Relaxed structures from a DFT study of the aqueous equilibrium [Hf(HPO4)(OH)4(H2O)]²⁻ + H3PO4 ⇌ [Hf(HPO4)(H2PO4)(OH)3(H2O)]²⁻ + H2O; ligand, in any protonation state: phosphate

They can include metastable forms and fragments. Learned potentials proposed many of the starting structures.

A dissolved species (8 H, 1 Hf, 12 O and 2 P atoms, charge -2, singlet), relaxed in B3LYP-D4 in a continuum of water:
23
pbc="F F F"
Hf -0.661 -0.378 0.615
O 0.023 -2.024 -0.456
P 0.256 -2.397 -1.963
O 1.522 -1.478 -2.394
O 0.671 -3.821 -2.155
O -0.966 -1.933 -2.751
O 0.98 0.003 1.799
P 1.819 1.31 2.071
O 2.386 1.787 0.739
O 0.699 2.371 2.564
O 2.801 1.141 3.188
O -1.759 -1.465 1.886
O -1.385 1.486 1.053
O 0.735 0.754 -0.941
O -2.067 -0.316 -1.117
H 1.412 -0.569 -2.027
H -0.143 2.237 2.046
H -2.24 -1.11 2.647
H -1.768 2.116 0.427
H 0.283 1.432 -1.467
H 1.448 1.235 -0.388
H -1.726 -0.92 -1.879
H -2.321 0.539 -1.497

A dissolved species (8 H, 1 Hf, 12 O and 2 P atoms, charge -2, singlet), relaxed in B3LYP-D4 in a continuum of water:
23
pbc="F F F"
Hf 1.052 0.957 0.125
O 1.235 -3.291 -1.787
P 0.483 -2.049 -1.458
O 1.077 -1.151 -0.365
O 0.329 -1.122 -2.747
O -0.993 -2.441 -1.017
O -0.028 0.328 1.825
P -1.098 -0.755 2.147
O -2.041 -0.085 3.288
O -0.53 -1.99 2.771
O -1.971 -0.969 0.903
O 2.928 0.854 0.847
O 1.382 1.089 -1.942
O -1.171 0.998 -0.638
O 0.829 2.938 0.439
H 3.383 1.569 1.313
H 0.061 3.492 0.246
H -1.658 0.281 -0.133
H 1.134 1.909 -2.391
H 0.72 -0.192 -2.563
H -2.485 0.727 2.99
H -1.382 -1.869 -0.273
H -1.256 0.773 -1.578

A dissolved species (8 H, 1 Hf, 12 O and 2 P atoms, charge -2, singlet), relaxed in B3LYP-D4 in a continuum of water:
23
pbc="F F F"
Hf -0.244 -0.09 -0.24
O 0.076 -0.148 1.906
P -0.662 -0.999 2.955
O -2.217 -0.725 2.728
O -0.407 -2.518 2.545
O -0.313 -0.79 4.383
O 1.847 0.048 -0.772
P 2.524 1.016 -1.762
O 2.109 2.48 -1.297
O 1.809 0.766 -3.168
O 3.996 0.918 -1.922
O -0.115 2.014 -0.102
O -0.516 -0.047 -2.289
O -0.106 -2.167 0.014
O -2.281 -0.109 0.184
H -0.451 -2.769 -0.66
H -0.236 2.447 0.755
H -2.824 0.666 -0.018
H -1.36 0.143 -2.719
H -0.296 -2.569 1.529
H 0.852 0.472 -3.014
H 1.211 2.444 -0.794
H -2.396 -0.484 1.756

A dissolved species (4 H, 1 Hf, 10 O and 2 P atoms, charge -2, singlet), relaxed in B3LYP-D4 in a continuum of water:
17
pbc="F F F"
Hf -1.161 -0.489 0.053
O 0.759 -0.565 -1.199
P 0.431 0.745 -1.967
O -1.063 0.945 -1.529
O 0.708 0.793 -3.425
O 1.269 1.926 -1.262
O 0.221 0.977 1.157
P 0.986 -0.15 1.902
O 0.057 -1.37 1.574
O 2.358 -0.4 1.095
O 1.329 0.059 3.332
O -1.904 -2.172 -0.717
O -2.818 0.189 0.931
H -2.979 1.039 1.363
H -1.444 -2.898 -1.158
H 1.11 1.885 -0.29
H 2.142 -0.514 0.14

A dissolved species (8 H, 1 Hf, 12 O and 2 P atoms, charge -2, singlet), relaxed in B3LYP-D4 in a continuum of water:
23
pbc="F F F"
Hf -0.116 -0.586 -0.711
O 1.676 -1.116 0.205
P 2.999 -0.395 0.641
O 2.539 0.508 1.909
O 3.416 0.541 -0.49
O 4.047 -1.339 1.141
O -1.424 -1.299 0.709
P -2.614 -0.622 1.492
O -2.051 0.566 2.263
O -3.564 -0.065 0.306
O -3.414 -1.609 2.284
O -0.091 -2.109 -2.004
O -1.65 0.502 -1.528
O 1.238 0.854 -1.776
O 0.034 1.168 0.88
H 1.66 0.916 1.726
H -3.001 0.265 -0.45
H -0.787 -2.298 -2.648
H -1.591 1.416 -1.837
H 1.302 0.789 -2.741
H 2.186 0.798 -1.379
H -0.769 1.054 1.503
H -0.026 2.062 0.507

A dissolved species (8 H, 1 Hf, 12 O and 2 P atoms, charge -2, singlet), relaxed in B3LYP-D4 in a continuum of water:
23
pbc="F F F"
Hf 0.054 -0.797 0.274
O -3.102 1.403 2.813
P -2.526 0.962 1.502
O -1.227 0.091 1.664
O -3.475 0.203 0.574
O -1.998 2.278 0.728
O 1.893 0.007 0.899
P 2.959 0.762 0.064
O 4.198 1.165 0.77
O 3.305 -0.206 -1.154
O 2.215 2.024 -0.543
O 1.03 -1.508 -1.414
O -0.172 1.118 -0.778
O -1.886 -1.304 -0.743
O 0.167 -2.519 1.321
H -2.636 -0.768 -0.279
H 0.655 -1.441 -2.303
H 0.685 -3.309 1.121
H -0.406 1.064 -1.715
H 1.223 1.788 -0.709
H -1.306 1.991 0.054
H 2.496 -0.767 -1.398
H -2.148 -2.238 -0.746

A dissolved species (6 H, 1 Hf, 11 O and 2 P atoms, charge -2, singlet), relaxed in B3LYP-D4 in a continuum of water:
20
pbc="F F F"
Hf 0.766 -0.139 0.772
O 0.423 1.957 1.049
P -0.149 2.345 -0.355
O -0.194 0.949 -1.031
O -1.397 3.152 -0.359
O 0.969 3.233 -1.103
O -1.193 -0.823 1.066
P -2.307 -1.442 0.152
O -2.633 -0.263 -0.911
O -1.686 -2.615 -0.607
O -3.577 -1.738 0.888
O 1.294 -0.522 2.667
O 0.773 -2.044 -0.377
O 2.601 0.075 -0.025
H -1.806 0.241 -1.126
H 1.836 2.795 -1.163
H 2.17 -0.352 3.039
H 1.304 -2.119 -1.183
H -0.181 -2.392 -0.569
H 2.99 -0.298 -0.826

A dissolved species (6 H, 1 Hf, 11 O and 2 P atoms, charge -2, singlet), relaxed in B3LYP-D4 in a continuum of water:
20
pbc="F F F"
Hf 0.925 0.306 0.859
O 1.261 -1.806 0.462
P 1.42 -1.734 -1.096
O 1.288 -0.203 -1.308
O 0.154 -2.435 -1.778
O 2.641 -2.405 -1.631
O -1.192 -0.187 0.477
P -2.087 0.097 -0.724
O -2.034 -0.921 -1.819
O -1.747 1.557 -1.227
O -3.615 0.155 -0.251
O 0.38 0.192 2.807
O 2.843 0.812 1.229
O 0.384 2.157 0.064
H 3.468 0.358 1.809
H 1.023 0.314 3.52
H 0.276 2.895 0.683
H -0.684 -1.882 -1.772
H -0.907 1.924 -0.751
H -3.796 0.807 0.447

A dissolved species with 12 outer waters (32 H, 1 Hf, 24 O and 2 P atoms, charge -2, singlet), relaxed in B3LYP-D4 in a continuum of water:
59
pbc="F F F"
Hf 1.653 1.463 -0.257
O 1.463 -3.114 -1.175
P 0.953 -1.714 -1.317
O 1.466 -0.695 -0.302
O 1.316 -1.144 -2.755
O -0.629 -1.727 -1.221
O 0.273 1.334 1.341
P -0.894 0.383 1.734
O -1.878 1.259 2.629
O -0.418 -0.777 2.57
O -1.645 -0.026 0.454
O 3.29 1.287 0.913
O 2.368 1.095 -2.186
O -0.424 1.58 -1.308
O 1.687 3.491 -0.366
H 3.652 2.039 1.404
H 0.861 3.987 -0.51
H -1.052 1.03 -0.769
H 2.303 1.793 -2.854
H 1.788 -0.221 -2.655
H -1.896 2.242 2.395
H -1.017 -1.069 -0.548
H -0.52 1.266 -2.249
O -0.676 0.588 -3.797
H -0.121 -0.201 -3.63
H -1.57 0.243 -3.946
O 3.696 -3.872 -2.577
H 3.727 -3.289 -3.349
H 2.892 -3.582 -2.082
O -1.732 3.848 2.148
H -1.586 3.985 1.183
H -0.831 3.903 2.543
O -1.561 -3.198 2.119
H -1.107 -2.338 2.309
H -2.365 -2.918 1.634
O 0.816 3.406 3.17
H 0.731 2.614 2.598
H 1.554 3.914 2.762
O -3.611 -1.9 0.633
H -2.99 -1.128 0.597
H -4.439 -1.561 1.004
O 2.88 4.643 1.76
H 2.482 4.274 0.925
H 2.822 5.605 1.666
O -3.008 -3.124 -1.799
H -3.396 -2.749 -0.977
H -2.122 -2.711 -1.813
O 2.383 -0.565 2.976
H 1.415 -0.642 2.826
H 2.692 0.054 2.283
O -2.06 -5.688 -1.105
H -1.299 -5.423 -0.537
H -2.456 -4.828 -1.371
O 0.021 -4.785 0.516
H -0.515 -4.183 1.089
H 0.544 -4.187 -0.067
O -1.15 4.148 -0.553
H -1.042 3.251 -0.943
H -1.719 4.638 -1.165

A dissolved species with 12 outer waters (32 H, 1 Hf, 24 O and 2 P atoms, charge -2, singlet), relaxed in B3LYP-D4 in a continuum of water:
59
pbc="F F F"
Hf 1.064 0.928 -0.017
O 0.719 -2.982 -2.408
P 0.049 -1.801 -1.77
O 0.898 -1.073 -0.724
O -0.35 -0.723 -2.853
O -1.28 -2.268 -1.041
O 0.467 0.149 1.831
P -0.608 -0.829 2.384
O -1.394 -0.011 3.512
O 0.001 -2.035 3.047
O -1.614 -1.154 1.268
O 3.063 0.712 0.202
O 0.857 1.298 -2.081
O -1.271 1.116 -0.119
O 1.064 2.952 0.355
H 3.591 1.519 0.344
H 0.614 3.495 -0.324
H -1.618 0.281 0.286
H 0.446 2.162 -2.277
H 0.15 0.208 -2.625
H -1.727 0.871 3.161
H -1.386 -1.862 -0.109
H -1.719 1.201 -1.001
O -4.102 -1.729 -1.479
H -3.149 -1.933 -1.499
H -4.232 -1.33 -0.59
O -4.267 -0.673 1.142
H -4.369 0.29 1.152
H -3.3 -0.826 1.291
O -1.7 -3.895 4.105
H -1.1 -3.204 3.729
H -2.31 -3.402 4.673
O 3.724 3.571 0.661
H 4.041 3.971 -0.162
H 2.75 3.45 0.524
O -2.132 2.298 2.396
H -1.982 2.05 1.462
H -1.361 2.883 2.603
O 3.097 -1.966 -3.487
H 2.247 -2.364 -3.186
H 2.834 -1.172 -3.977
O 0.178 3.722 2.782
H 0.106 4.688 2.777
H 0.543 3.482 1.886
O 4.218 -1.526 -0.939
H 3.822 -0.714 -0.536
H 3.871 -1.555 -1.858
O 2.663 -3.847 -0.534
H 3.237 -3.047 -0.54
H 1.99 -3.647 -1.221
O 0.873 -4.24 1.592
H 0.61 -3.402 2.032
H 1.523 -3.997 0.897
O -0.307 3.925 -1.964
H -0.094 4.721 -2.475
H -1.271 3.944 -1.862
O -2.5 1.109 -2.529
H -1.941 0.361 -2.823
H -2.223 1.853 -3.087

A dissolved species with 12 outer waters (32 H, 1 Hf, 24 O and 2 P atoms, charge -2, singlet), relaxed in B3LYP-D4 in a continuum of water:
59
pbc="F F F"
Hf -0.063 0.067 -0.59
O 0.57 0.291 1.481
P 0.031 -0.481 2.688
O -1.553 -0.286 2.68
O 0.302 -2.016 2.394
O 0.568 -0.094 4.026
O 1.92 0.379 -1.351
P 2.321 1.327 -2.496
O 1.795 2.763 -2.101
O 1.488 0.847 -3.766
O 3.772 1.389 -2.84
O -0.196 2.19 -0.634
O -0.564 -0.131 -2.57
O 0.131 -1.954 -0.106
O -2.046 0.048 0.149
H -0.467 -2.598 -0.549
H -0.247 2.655 0.231
H -2.514 0.89 0.034
H -1.47 0.054 -2.9
H 0.236 -2.159 1.35
H 0.592 0.45 -3.447
H 0.961 2.674 -1.483
H -1.89 -0.167 1.724
O -3.597 -1.579 -1.283
H -4.431 -1.757 -0.823
H -3.06 -1.005 -0.665
O 2.75 -1.308 -5.231
H 2.239 -0.599 -4.795
H 3.65 -1.189 -4.856
O 5.169 -0.685 -3.925
H 4.709 0.089 -3.517
H 5.84 -0.299 -4.508
O 0.939 2.643 4.016
H 0.819 1.667 4.105
H 0.585 3.017 4.836
O -3.096 -2.319 4.002
H -2.638 -1.579 3.556
H -2.381 -2.978 4.124
O 5.405 3.369 -1.852
H 4.801 2.672 -2.2
H 4.861 4.17 -1.827
O -0.485 3.531 1.813
H -1.42 3.427 2.045
H 0.006 3.193 2.601
O -0.715 -3.838 4.217
H -0.303 -3.318 3.49
H -0.506 -4.766 4.034
O -2.552 2.808 -1.837
H -1.687 2.602 -1.387
H -3.134 3.126 -1.132
O -1.731 -3.608 -1.399
H -2.478 -2.963 -1.367
H -2.017 -4.351 -0.847
O -3.239 0.49 -3.205
H -3.107 1.309 -2.67
H -3.534 -0.194 -2.567
O 0.287 -1.946 6.11
H 0.408 -1.256 5.421
H -0.036 -2.714 5.599

A dissolved species with 12 outer waters (32 H, 1 Hf, 24 O and 2 P atoms, charge -2, singlet), relaxed in B3LYP-D4 in a continuum of water:
59
pbc="F F F"
Hf -0.194 0.781 -0.354
O -0.275 0.207 1.727
P -1.429 -0.507 2.441
O -2.739 0.345 2.16
O -1.614 -1.902 1.706
O -1.274 -0.707 3.914
O 1.848 0.257 -0.727
P 2.947 1.113 -1.374
O 3.023 2.456 -0.544
O 2.43 1.485 -2.831
O 4.295 0.476 -1.48
O 0.623 2.602 0.348
O -0.147 1.367 -2.354
O -0.822 -1.209 -0.597
O -2.158 1.48 -0.122
H -1.448 -1.403 -1.33
H 0.625 2.766 1.319
H -2.214 2.455 -0.093
H -0.792 1.996 -2.708
H -1.341 -1.768 0.708
H 1.421 1.543 -2.828
H 2.094 2.653 -0.131
H -2.656 0.844 1.275
O 3.835 -2.267 -1.701
H 4.325 -2.606 -2.464
H 4.072 -1.312 -1.651
O 0.33 -2.591 5.081
H -0.26 -1.9 4.692
H -0.184 -2.978 5.805
O 5.907 0.241 0.741
H 5.321 0.352 -0.044
H 6.11 1.145 1.022
O 1.079 -2.605 -2.176
H 0.554 -2.141 -1.487
H 2.025 -2.434 -1.967
O 0.409 1.236 4.934
H -0.218 0.538 4.629
H 0.051 1.545 5.78
O -3.757 0.726 -2.16
H -4.645 0.576 -1.803
H -3.204 1.009 -1.381
O -2.498 -1.61 -2.849
H -1.715 -1.35 -3.392
H -2.989 -0.769 -2.669
O -0.093 -0.869 -4.025
H 0.42 -1.505 -3.474
H -0.087 -0.042 -3.487
O 0.568 3.253 3.063
H -0.239 3.778 3.169
H 0.483 2.527 3.73
O 0.096 -4.017 2.662
H -0.497 -3.358 2.251
H 0.254 -3.636 3.554
O -1.463 4.299 -0.214
H -1.614 4.834 0.579
H -0.635 3.789 -0.023
O -4.108 -3.415 -4.142
H -3.525 -2.747 -3.702
H -4.315 -3.027 -5.005

A dissolved species with 12 outer waters (34 H, 1 Hf, 25 O and 2 P atoms, charge -2, singlet), relaxed in B3LYP-D4 in a continuum of water:
62
pbc="F F F"
Hf 0.622 1.506 -0.288
O 1.569 -2.842 -1.474
P 0.585 -1.713 -1.512
O 0.872 -0.594 -0.516
O 0.554 -1.036 -2.949
O -0.872 -2.262 -1.237
O -0.549 0.826 1.458
P -1.313 -0.472 1.784
O -2.33 -0.108 2.962
O -0.442 -1.589 2.32
O -2.139 -0.9 0.55
O 2.505 2.214 -0.833
O 0.572 1.465 -2.443
O -1.589 1.221 -0.952
O 0.028 3.413 0.189
H 3.09 2.444 -0.098
H -0.873 3.567 0.506
H -1.943 0.393 -0.529
H 1.375 1.845 -2.827
H 0.567 0.002 -2.845
H -2.709 0.822 2.92
H -1.396 -1.738 -0.531
H -1.814 1.208 -1.918
O 2.013 1.156 1.539
H 1.395 0.841 2.221
H 2.686 0.412 1.422
O -1.857 1.454 -3.627
H -1.911 0.557 -4.027
H -0.895 1.571 -3.43
O 3.655 -0.903 1.32
H 3.909 -1.094 0.382
H 3.02 -1.632 1.517
O 4.137 -1.658 -1.288
H 3.28 -2.124 -1.408
H 4.046 -0.821 -1.807
O -3.306 2.352 2.914
H -2.644 2.946 3.3
H -3.358 2.606 1.958
O 1.829 4.086 2.176
H 1.148 3.956 1.471
H 2.21 3.195 2.253
O 3.855 0.741 -2.606
H 4.699 1.182 -2.781
H 3.387 1.321 -1.938
O -3.509 2.775 0.25
H -2.761 2.351 -0.233
H -3.669 3.625 -0.184
O 1.751 -2.947 1.48
H 1.726 -3.038 0.506
H 0.943 -2.418 1.709
O -1.75 -1.203 -4.518
H -1.507 -1.314 -5.449
H -0.905 -1.287 -4.023
O -1.613 -3.825 3.267
H -1.217 -2.971 2.944
H -1.729 -3.702 4.221
O 0.675 -5.311 2.573
H 1.15 -4.554 2.163
H -0.165 -4.898 2.872
O -4.727 0.124 0.365
H -4.518 1.075 0.303
H -3.842 -0.296 0.458

A dissolved species with 12 outer waters (34 H, 1 Hf, 25 O and 2 P atoms, charge -2, singlet), relaxed in B3LYP-D4 in a continuum of water:
62
pbc="F F F"
Hf 0.118 0.395 -0.362
O 0.556 -3.43 -2.892
P -0.324 -2.274 -2.521
O 0.092 -1.539 -1.251
O -0.339 -1.187 -3.681
O -1.808 -2.78 -2.33
O -1.489 -0.121 0.91
P -2.372 -1.387 1.031
O -3.521 -0.987 2.068
O -1.582 -2.54 1.617
O -3.022 -1.692 -0.324
O 2.061 0.882 0.126
O 0.533 0.889 -2.386
O -2.111 0.532 -1.568
O -0.391 2.374 0.03
H 2.297 1.776 -0.178
H -0.638 2.51 0.969
H -2.595 -0.279 -1.264
H 0.26 1.767 -2.689
H -0.024 -0.289 -3.307
H -3.664 0.012 2.127
H -2.289 -2.373 -1.521
H -2.078 0.483 -2.535
O 0.881 -1.168 1.263
H 0.15 -1.808 1.429
H 1.656 -1.703 0.933
O -3.776 1.638 2.21
H -2.869 1.921 2.471
H -3.86 1.934 1.268
O 4.193 -0.208 1.281
H 3.41 0.245 0.85
H 4.969 0.114 0.8
O -1.968 4.283 -0.994
H -1.338 3.59 -0.648
H -1.845 5.046 -0.409
O 1.855 3.784 -0.558
H 0.989 3.342 -0.35
H 1.849 3.89 -1.521
O 3.041 0.204 -3.093
H 3.644 0.676 -2.501
H 2.132 0.506 -2.82
O 3.178 -2.477 -2.382
H 3.127 -1.531 -2.658
H 2.306 -2.856 -2.631
O 3.031 -2.523 0.364
H 3.104 -2.466 -0.623
H 3.622 -1.808 0.702
O 1.216 -4.787 -0.475
H 1.771 -4.134 -0.017
H 0.988 -4.353 -1.326
O -3.935 2.383 -0.445
H -3.377 1.696 -0.87
H -3.393 3.194 -0.574
O 0.533 0.364 3.535
H 1.349 0.603 4
H 0.821 -0.13 2.732
O -1.145 2.42 2.776
H -0.989 3.181 3.355
H -0.533 1.712 3.097
O -0.894 -2.043 4.262
H -0.405 -1.203 4.158
H -1.161 -2.267 3.339
